Computed values

| crystal | case | functional | remark | result |
|---|---|---|---|---|
| all-amorphous HfO2-on-InGaZn4O7 stack | O vacancy (charge 0; 2.7 Å into the amorphous InGaZn4O7 from the interface; nearest its centre are Ga at 1.5 Å, Zn at 1.7 Å and Zn at 2.0 Å) in a stack | PBEsol on HSE06 geometries | atoms' shifts narrowly missed their lab check; one small model of the interface | defect-induced ΔEB(O 1s) (initial state, one atom 2.7 Å from the defect center, higher of 2 distinct values there) 0.14 eV; defect-induced initial-state ΔEB(O 1s) for one atom at a distance of 2.8 Å from the defect center 0.16 eV; mean initial-state O 1s core-level shift (CLS) in binding energy due to the defect for 2 atoms at 2.9 Å from its centre 0.08 eV; defect-induced chemical shift of the oxygen 1s binding energy (initial state, one atom, lower-valued of 2 environments at 3.1 Å from the defect centre) -0.08 eV; defect-induced ΔEB(O 1s) (initial state, one atom 3.1 Å from the defect center, higher of 2 distinct values there) 0.12 eV; defect-induced chemical shift of the oxygen 1s binding energy (initial state, one atom, lower-valued of 2 environments at 3.3 Å from the defect centre) -0.11 eV |
| tetragonal polymorph of HfO2 (P42/nmc) with 3.12% of its cation sites taken by Ba and 3.12% by W | relaxed lattice parameters and positions (zero stress), one Hf30BaWO64 SQS, no configurational averaging | r²SCAN+rVV10 | this method missed its lab check; the tetragonal cell is distorted, and is tetragonal only on average | mean static relative permittivity at constant strain 35.6; lowest principal clamped static permittivity ε^S 20.4; intermediate principal value of the clamped static dielectric tensor 40.2; maximum principal value of the clamped static dielectric tensor (constant strain) 46.1 |